Computed values

Calculations on an H atom (of a hydroxyl; nearest O at 1.040 and 1.44 Å; its O has Ga at 1.89 Å (which has 4 O), In at 2.16 Å (5 O), In at 2.61 Å (6 O)) at interstitial H (charge +1; as a hydroxyl; nearest metals Ga at 2.4 Å, Ga at 2.7 Å, In at 2.8 Å, In at 2.8 Å and In at 2.8 Å) in a-In-Ga-O (cation ratio In:Ga = 1:1) with LAK on r²SCAN geometries (remark: such values missed their lab check, which had only other elements; a learned potential made the glass) yield a ²H NMR quadrupolar coupling parameter C_Q of 0.111 MHz and a quadrupole asymmetry parameter η of 0.10.

With DFT (r2SCAN), we obtain for an H atom (neighbours Ga at 1.53 Å (which has 3 O); nearest O at 2.58 and 2.63 Å) at an O vacancy with one H 4.6 Å away (charge +1; as H on metal; the missing O was bonded to 1 In and 3 Zn; the metals nearest to the vacant site are Zn at 1.9 Å, Zn at 2.3 Å, In at 2.6 Å, Zn at 2.9 Å and Ga at 3.2 Å) in amorphous phase of InGaZnO₄ (270 K/ps quench) (remark: such values missed their lab check, which had only other elements; a learned potential made the glass; includes a lasting rearrangement of the glass) a ²H NMR quadrupolar coupling parameter C_Q of 0.089 MHz and a quadrupole asymmetry parameter η of 0.01.

With HSE06 on r²SCAN geometries, we obtain for an H atom (neighbours In at 1.82 Å (which has 5 O), In at 1.94 Å (5 O); nearest O at 2.36 and 2.54 Å) at interstitial H (charge -1; as H on metal; nearest metals In at 1.8 Å, In at 1.9 Å, Ga at 2.8 Å, In at 3.1 Å and In at 3.4 Å) in a-In-Ga-O (cation ratio In:Ga = 3:1) (remark: such values missed their lab check, which had only other elements; a learned potential made the glass; usually not the lowest form at this charge) a ²H NMR quadrupolar coupling parameter C_Q of 0.078 MHz and a quadrupole asymmetry parameter η of 0.05.

With HSE06 on r²SCAN geometries, we obtain for an H atom (of a hydroxyl; nearest O at 0.979 and 2.71 Å; its O has In at 2.18 Å (which has 4 O), In at 2.32 Å (6 O), In at 2.32 Å (6 O)) at interstitial H (charge -1; as a hydroxyl; nearest metals In at 2.4 Å, In at 2.7 Å, In at 2.8 Å, In at 2.8 Å and Zn at 3.2 Å) in a-In-Zn-O (cation ratio In:Zn = 5:1) (remark: such values missed their lab check, which had only other elements; a learned potential made the glass; it may ionize in a larger cell; metals trap two of the electrons, and in HSE06 such forms are almost never as stable as charge +1; includes a lasting rearrangement of the glass) a ²H NMR quadrupolar coupling parameter C_Q of 0.265 MHz and a quadrupole asymmetry parameter η of 0.02.

With DFT (r2SCAN), we obtain for an H atom (neighbours Ga at 1.62 Å (which has 3 O), Zn at 1.84 Å (3 O); nearest O at 2.77 and 2.85 Å) at an O vacancy holding one H (charge +1; as H on metal; the missing O was bonded to 1 Ga and 3 Zn; nearest metals Ga at 1.8 Å, Zn at 2.3 Å, Zn at 2.4 Å, Zn at 2.5 Å and Zn at 3.6 Å) in a-Ga-Zn-O (cation ratio Ga:Zn = 1:2) (remark: such values missed their lab check, which had only other elements; a learned potential made the glass) a ²H NMR quadrupolar coupling parameter C_Q of 0.089 MHz and a quadrupole asymmetry parameter η of 0.03.

Calculations on an H atom (neighbours Ga at 1.61 Å (which has 3 O), Zn at 1.84 Å (4 O); nearest O at 2.51 and 2.65 Å) at an O vacancy holding one H (charge +1; as H on metal; the missing O was bonded to 2 Ga and 2 Zn; nearest metals Zn at 1.7 Å, Ga at 1.9 Å, Ga at 2.3 Å, Zn at 2.4 Å and Ga at 3.4 Å) in amorphous multicomponent oxide with In, Ga and Zn cations in a mole ratio of 1:3:2 with HSE06 on r²SCAN geometries (remark: such values missed their lab check, which had only other elements; a learned potential made the glass) yield a ²H NMR quadrupolar coupling parameter C_Q of 0.074 MHz and a quadrupole asymmetry parameter η of 0.31.

Calculations on an H atom (neighbours In at 1.86 Å (which has 5 O), Zn at 2.21 Å (4 O); nearest O at 2.61 and 2.83 Å) at an O vacancy holding two H (charge +2; as one H on metal and a hydroxyl; the missing O was bonded to 2 In and 2 Zn; nearest metals Zn at 2.2 Å, In at 2.2 Å, Zn at 2.3 Å, In at 2.6 Å and In at 2.9 Å) in a-In-Zn-O (cation ratio In:Zn = 2:1) with LAK on r²SCAN geometries (remark: such values missed their lab check, which had only other elements; a learned potential made the glass; includes a lasting rearrangement of the glass) yield a ²H NMR quadrupolar coupling parameter C_Q of 0.041 MHz and a quadrupole asymmetry parameter η of 0.03.

Calculations on an H atom (neighbours Ga at 1.57 Å (which has 4 O), In at 2.27 Å (4 O); nearest O at 2.40 and 2.51 Å) at an O vacancy holding one H (charge -1; as H on metal; the missing O was bonded to 1 In, 2 Ga and 1 Zn; nearest metals Ga at 1.8 Å, Ga at 2.2 Å, In at 2.5 Å, Ga at 3.0 Å and Zn at 3.2 Å) in amorphous multicomponent oxide with In, Ga and Zn cations in a mole ratio of 3:2:1 with LAK on r²SCAN geometries (remark: such values missed their lab check, which had only other elements; a learned potential made the glass; it may ionize in a larger cell; metals trap two of the electrons, and in HSE06 such forms are almost never as stable as charge +1; includes a lasting rearrangement of the glass) yield a ²H NMR quadrupolar coupling parameter C_Q of 0.071 MHz and a quadrupole asymmetry parameter η of 0.02.

With HSE06 on r²SCAN geometries, we obtain for an H atom (neighbours Ga at 1.57 Å (which has 4 O); nearest O at 2.38 and 2.43 Å) at an O vacancy with one H 2.1 Å away (charge -1; as H on metal; the missing O was bonded to 3 Ga; the metals nearest to the vacant site are Ga at 1.4 Å, Ga at 1.6 Å, Ga at 2.2 Å, Ga at 3.2 Å and Ga at 3.6 Å) in non-crystalline Ga₂O₃ (remark: such values missed their lab check, which had only other elements; a learned potential made the glass; metals trap two of the electrons) a ²H NMR quadrupolar coupling parameter C_Q of 0.080 MHz and a quadrupole asymmetry parameter η of 0.04.

Calculations on an H atom (neighbours In at 1.71 Å (which has 4 O), In at 2.33 Å (4 O); nearest O at 2.33 and 2.59 Å) at an O vacancy holding one H (charge -1; as H on metal; the missing O was bonded to 2 In and 1 Ga; nearest metals In at 1.6 Å, Ga at 1.8 Å, In at 2.5 Å, Ga at 3.1 Å and Ga at 3.3 Å) in a-In-Ga-O (cation ratio In:Ga = 1:2) with DFT (r2SCAN) (remark: such values missed their lab check, which had only other elements; a learned potential made the glass; metals trap two of the electrons, and in HSE06 such forms are almost never as stable as charge +1) yield a ²H NMR quadrupolar coupling parameter C_Q of 0.069 MHz and a quadrupole asymmetry parameter η of 0.12.

With HSE06 on r²SCAN geometries, we obtain for an H atom (neighbours Ga at 1.56 Å (which has 3 O); nearest O at 2.94 and 2.96 Å) at an O vacancy holding one H (charge -1; as H on metal; the missing O was bonded to 1 In, 1 Ga and 1 Zn; nearest metals Ga at 1.8 Å, Zn at 2.5 Å, In at 2.6 Å, Zn at 3.0 Å and In at 3.5 Å) in amorphous multicomponent oxide with In, Ga and Zn cations in a mole ratio of 4:2:3 (remark: such values missed their lab check, which had only other elements; a learned potential made the glass; it may ionize in a larger cell; metals trap two of the electrons, and in HSE06 such forms are almost never as stable as charge +1) a ²H NMR quadrupolar coupling parameter C_Q of 0.078 MHz and a quadrupole asymmetry parameter η of 0.08.

With DFT (r2SCAN), we obtain for an H atom (of a hydroxyl; nearest O at 0.969 and 2.29 Å; its O has Zn at 2.03 Å (which has 5 O), Zn at 2.05 Å (4 O), In at 2.26 Å (6 O)) at interstitial H (charge +1; as a hydroxyl; nearest metals Zn at 2.4 Å, Zn at 2.4 Å, Zn at 2.5 Å, Zn at 2.6 Å and In at 2.8 Å) in a-In-Zn-O (cation ratio In:Zn = 1:2) (remark: such values missed their lab check, which had only other elements; a learned potential made the glass) a ²H NMR quadrupolar coupling parameter C_Q of 0.292 MHz and a quadrupole asymmetry parameter η of 0.01.